Computed values

crystal & system & functional & remark & total energy referenced to the AbA BcB-stacked structure [meV per unit cell] & interlayer distance between facing atomic planes [Å] \\
\hline
a bilayer of H-MoSTe (Te-Mo-S from the bottom) on H-MoSTe (S-Mo-Te from the bottom) in AbA AbA stacking & sites lettered from the bottom, anions in capitals & r2SCAN+rVV10 & not checked against measurements & 62.14 & 4.279 \\